Computed values

1. Na2Si2O5 (Pbcn): r²SCAN mean on site force constant (Na) 62 N/m, mean on site force constant (Si) 771 N/m, mean on site force constant (O) 349 N/m
2. Mg₂Sc₃CrS₈ (R-3m): r²SCAN rms displacement at 298 K (S, c) 0.088 Å, rms displacement at 298 K (S, perpendicular to c) 0.093 Å
3. BiGaTe (Pm): r2SCAN+rVV10 and r2SCAN hole Frohlich coupling 0.374, hole polaron binding 7.7 meV, hole polaron mass 0.81 m_e, mean longitudinal polar phonon 20 meV
4. B-type gadolinium(III) oxide, at 300 K: r²SCAN cubic forces at classical thermal displacements percent of harmonic 14, four phonon percent of heat carrying phonons scattering 17, tunnelling percent of conductivity 17
5. GeAsSe (Pnna), at 600 K: r2SCAN+rVV10 median speed (heat carriers along the best direction) 1.6 km/s, median lifetime (heat carriers along the best direction) 11 ps
6. Cu₃VSeS₃ (R3m), n-type carriers: HSE06 + spin-orbit coupling Seebeck coefficient at 900 K (doping 1e+18 per cm³) -824 μV/K, Seebeck coefficient at 900 K (doping 1e+19 per cm³) -626 μV/K, Seebeck coefficient at 900 K (doping 1e+20 per cm³) -428 μV/K, Seebeck coefficient at 900 K (doping 1e+21 per cm³) -234 μV/K
7. Mn₄OF₆ (P6₃mc): r2SCAN+U switching barrier upper bound 192 meV/atom, polar well depth upper bound 192 meV/atom, ideal switching field upper bound 433 MV/cm, non-polar reference's energy above the crystal 192 meV/atom
8. Ca₂CdAs₂ (Cmc2₁): HSE06 + spin-orbit coupling undoped carriers of each sign (900 K) 2e+15 per cm³